Simulation summary

formula; case; theory; remark; log10 of the prefactor of the reaction from the adsorbed state in s⁻¹ at 250 °C; log10 of the surface reaction rate constant relative to the adsorbed state, k in s⁻¹, T = 250 °C
clean W(110); "reaction Hf(NMe2)4 → C8H23HfN4* + H* (by C-H scission; Hf(NMe2)4 = tetrakis(dimethylamido)hafnium) at a full inhibitor layer of phenylphosphonic acid (bound by PhPO3H2 → PC6H6O3* + ½ H2; 2.0 per nm²), 10 Pa gas pressure, 1.48 nm² cell"; transition-state theory on r2SCAN+rVV10; "not checked against measurements; an unconfirmed saddle; other bonds change too; the true top may be higher; with estimated vibrations"; 8.5; 11.1
bare (100) face of TiN; "reaction RuCpEt(CO)2 → RuC9H10O2* (in which its C bonds to the surface's N; RuCpEt(CO)2 = dicarbonyl(cyclopentadienyl)(ethyl)ruthenium), 10 Pa gas pressure, 1.16 nm² cell"; transition-state theory on r2SCAN+rVV10; "this method missed its lab check on sticking probabilities; the saddle may be that of another motion"; 12.7; 4.1
clean Cu(111); "reaction Ru(tmm)(CO)3 → Ru(CO)3* + tmm* (Ru(tmm)(CO)3 = tricarbonyl(trimethylenemethane)ruthenium) at a full inhibitor layer of butyltrihydroxysilane (bound by Si(nBu)(OH)3 → SiC4H11O3* + ½ H2; 5.4 per nm²), 10 Pa gas pressure, 1.48 nm² cell"; transition-state theory on r2SCAN+rVV10; "not checked against measurements; a surface atom is drawn up, over an unknown barrier; from a constrained structure, not a true saddle; its electronic state is in doubt; the reference layer relaxed to a lower form; with estimated vibrations"; 13.3; -27.1
amorphous Si2N2O with 1.7 NH2, 3.4 OH and 3.4 NH per nm²; reaction Ru(PhEt)(Et-chd) → Ru(PhEt)* + Et-chd (Ru(PhEt)(Et-chd) = (1-ethyl-1,4-cyclohexadiene)(ethylbenzene)ruthenium), 1.18 nm² cell, gas at 10 Pa; transition-state theory on r2SCAN+rVV10; "this method missed its lab check on sticking probabilities; a lower path may exist; an upper limit; from a constrained structure, not a true saddle; its edge-sharing tetrahedra may be unusually reactive; one patch of a glass that a learned potential made; the slab has a lower form; with estimated vibrations"; 12.1; -13.1
disordered RuO2 adlayer on Ru(0001) with surface OH coverage of 3.8 per nm² (model of native RuOx on Ru); "reaction O-H* + Ru(EtCp)2 → O-Ru(EtCp)* + EtCpH (Ru(EtCp)2 = bis(ethylcyclopentadienyl)ruthenium) at a full inhibitor layer of aniline (bound by aniline + OH* → C6H6N* + H2O; 3.8 per nm²), less one molecule per cell,, 10 Pa gas pressure, 1.57 nm² cell"; transition-state theory on r2SCAN+rVV10; "not checked against measurements; its electronic state is in doubt; one patch of a glass that a learned potential made; with estimated vibrations"; 12.6; -9.4
a-HfO2 with a surface OH coverage of 6.7 per nm²; reaction Mo(NMe2)4 → Mo(NMe2)3* + NMe2* (Mo(NMe2)4 = tetrakis(dimethylamido)molybdenum), 10 Pa gas pressure, 1.19 nm² cell; transition-state theory on r2SCAN+rVV10; "this method missed its lab check on sticking probabilities; a lower path may exist; a spin crossing wasn't calculated; a structure isn't fully relaxed; crowded by its periodic images; one patch of a glass that a learned potential made; other bonds change too; the path was followed in a higher electronic state; with estimated vibrations"; 13.2; -0.4
clean Ru(0001); "reaction [C4H12O3Si]* + Ru(tmm)(CO)3 → [C4H12O3Si]Ru(tmm)(CO)2* + CO (Ru(tmm)(CO)3 = tricarbonyl(trimethylenemethane)ruthenium) at a full inhibitor layer of butyltrihydroxysilane (bound by Si(nBu)(OH)3 → SiC4H11O3* + ½ H2; 5.1 per nm²), 10 Pa gas pressure, 1.57 nm² cell"; transition-state theory on r2SCAN+rVV10; "not checked against measurements; from a constrained structure, not a true saddle; with estimated vibrations"; 12.5; -32.5
a-SiO2 with a surface OH coverage of 4.1 per nm²; "reaction Ru(tmm)(CO)3 → Ru(tmm)(CO)2* + CO (Ru(tmm)(CO)3 = tricarbonyl(trimethylenemethane)ruthenium) at a full inhibitor layer of phenylphosphonic acid (bound by PhPO3H2 + OH* → PC6H6O3* + H2O; 3.4 per nm²), 10 Pa gas pressure, 1.45 nm² cell"; transition-state theory on r2SCAN+rVV10; "not checked against measurements; from a constrained structure, not a true saddle; one patch of a glass that a learned potential made; the slab has a lower form; with estimated vibrations"; 11.9; -48.1